DFT results

HSE06 predicts that an O vacancy with 2 N in place of 2 O beside it near the interface of amorphous HfO2 on amorphous In2O3 (2.4 Å into the amorphous In2O3 from interface 1) (remark: one site in one model; shallow levels aren't counted; a nearby site is lower; a lower state of another sort isn't counted; includes a wider rearrangement of the stack) has a stable charge state at the VBM of amorphous In2O3 of 4 e and a stable defect charge for the Fermi level at the bottom of the conduction band of amorphous In2O3 of 0.00 e.